{"formula": "Ti2N", "sg": "P4_2/mnm, tetragonal", "case": "argon trapped by the titanium vacancy", "xc": "RPBE on rescaled r²SCAN geometries", "remark": "not checked against measurements", "log₁₀ c_v for 50% Ar trapping at 100 °C (c_v in vacancies per host atom)": -48.9, "log₁₀ c_v for 50% Ar trapping at 400 °C (c_v in vacancies per host atom)": -27.2, "log₁₀ c_v for 50% Ar trapping at 800 °C (c_v in vacancies per host atom)": -17.2}
{"formula": "TaN", "sg": "P-62m", "case": "Ar trapped at a vacancy of N", "xc": "DFT (r2SCAN)", "remark": "not checked against measurements; the small cell strains the interstitial, raising its energy", "log₁₀ c_v for 50% Ar trapping at 100 °C (c_v in vacancies per host atom)": -29.7, "log₁₀ c_v for 50% Ar trapping at 400 °C (c_v in vacancies per host atom)": -16.8, "log₁₀ c_v for 50% Ar trapping at 800 °C (c_v in vacancies per host atom)": -10.8}